Simulation summary

formula, symmetry, system, theory, result
Ba2LaFe3O9, "P-3m1, trigonal", -, LDA, volume 11.2 Å³ per atom
Ru3Fe2Ge2Si, "Pbam, orthorhombic", -, PBE, largest spin moment on one atom 1.690 μB
Zn5Ga, "R32, rhombohedral", -, PET-OMat-S (machine-learned potential), volume 16.3 Å³ per atom
Mg6CuO7, "R-3m, rhombohedral", -, PBEsol, net magnetic moment 0.07 μB per atom
Mn2FeTe3, "R-3c, rhombohedral", "(0001) biaxial strain, ε∥ = +3%, ε⊥ = 0", PBEsol, "largest spin moment on one atom 3.290 μB; mean in-plane stress, positive in tension 3.303 GPa"
Mn3Ni3Ge2, "Amm2, orthorhombic", -, PW91, net magnetic moment 0.81 μB per atom
cubic perovskite LaScO3, "Pm-3m, cubic", -, PBEsol, formation energy -3.44 eV per atom
WSSe, P3m1, -, PET-OMAD-S+D3(BJ) (machine-learned potential), formation energy -0.79 eV per atom